According to DFT-PBEsol, the Ni_Rh defect in tetragonal Zr2Rh (I4/mcm) (1 in 8) has a ΔE_sub of 0.59 eV.
According to DFT-PBEsol, the As_S defect in a sheet of Hf3Se5S (1 in 4) has a ΔE_sub of 2.40 eV.
According to r2SCAN+SOC, the I_S defect in hexagonal TaSnS2 (P63/mmc) (1 in 16) (remark: doubtful: it includes the strain energy of another functional's geometry) has a ΔE_sub of 1.84 eV.
According to SevenNet-0 (machine-learned potential), the Ag_Ca defect in tetragonal Ca2ZnP2 (I4/mmm) (1 in 10) has a ΔE_sub of 3.13 eV.
According to MACE-MPA-0 (machine-learned potential), the S_N defect (site 1 of 2) in tetragonal Nb4N3 (1 in 15) has a ΔE_sub of 2.24 eV.
At the r2SCAN+D3(BJ) level, the Bi_Cd defect in tetragonal cadmium thioaluminate (I41/amd) (1 in 4) (remark: doubtful: it includes the strain energy of another functional's geometry) shows a ΔE_sub of 3.42 eV.
According to DFT-PBEsol, Cl substituting for S (site 2 of 3) in Cd4S3Te (P3m1) (1 in 12) has a ΔE_sub of 0.47 eV.
At the PBE+D3 level, the Se_P defect in tetragonal Al3PSb2 (I-4m2) (1 in 5) (remark: doubtful: it includes the strain energy of another functional's geometry) shows a ΔE_sub of 0.36 eV.
According to DFT-PBE, Sb substituting for Mg in spinel MgRh2O4 (Fd-3m) (1 in 4) (remark: doubtful: it includes the strain energy of another functional's geometry) has a ΔE_sub of 5.09 eV.
According to PW91, the Sc_Hf defect in C15 HfZn2 (Fd-3m) (1 in 8) (remark: doubtful: it includes the strain energy of another functional's geometry) has a ΔE_sub of -0.30 eV.
According to PET-OMat-S (machine-learned potential), the Zr_La defect in orthorhombic LaTiNO2 (I212121) (1 in 6) has a ΔE_sub of 1.31 eV.
According to DFT-PBEsol, Al substituting for In (next to 1 Au, 10 Co and 3 In) in Co7AuIn4 (P2/m) (1 in 8) has a ΔE_sub of -1.37 eV.
At the DFT-r2SCAN level, the Zr_Nb defect in fergusonite yttrium niobate (C2/c) (1 in 4) shows a ΔE_sub of 1.03 eV.
At the DFT-PBE level, the Zn_Cd defect in rhombohedral cadmium metasilicate (R32) (1 in 8) shows a ΔE_sub of -1.17 eV.
According to revTPSS, the Mo_Ta defect in monoclinic TaNbO5 (Pm) (1 in 4) (remark: doubtful: it includes the strain energy of another functional's geometry) has a ΔE_sub of 3.65 eV.
At the DFT-PBEsol level, the Sn_As defect in tetragonal ZrCuSiAs (P4/nmm) (1 in 8) shows a ΔE_sub of 1.32 eV.
According to DFT-r2SCAN, the Sb_Ge defect (site 5 of 15) in trigonal ordered Sn0.0625Ge0.9375 (P3m1) (1 in 45) has a ΔE_sub of 0.81 eV.
According to DFT-r2SCAN, the Se_N defect (next to 6 W) in hexagonal W2MoN3 (P-6m2) (under +2% of biaxial strain in the (0001) plane, 1 in 12) has a ΔE_sub of 4.45 eV.
At the DFT-PBEsol level, the Nb_Re defect in tetragonal TaRe2 (I4/mmm) (1 in 18) (remark: doubtful) shows a ΔE_sub of -0.82 eV.
At the DFT-PBE level, Cl substituting for O in a sheet of YOI (1 in 8) (remark: doubtful: it includes the strain energy of another functional's geometry) shows a ΔE_sub of 5.92 eV.
According to optB86b-vdW, Zn substituting for Al (next to 6 Al, 1 Cu and 4 Pt) in PtCuAl3 (P-3m1) (1 in 18) (remark: doubtful: it includes the strain energy of another functional's geometry) has a ΔE_sub of 0.42 eV.
According to MACE-MPA-0 (machine-learned potential), the Se_I defect in hexagonal InVP2I2 (P-6m2) (1 in 8) (remark: doubtful: it includes the strain energy of another functional's geometry) has a ΔE_sub of 0.00 eV.
According to DFT-PBE, the As_Sn defect in hexagonal NbSnS2 (P63/mmc) (1 in 8) has a ΔE_sub of 0.62 eV.
At the optB86b-vdW level, the Cl_Se defect (site 1 of 2) in rhombohedral ordered MgS0.5Se0.5 (R3m) (1 in 8) (remark: doubtful: it includes the strain energy of another functional's geometry) shows a ΔE_sub of 1.11 eV.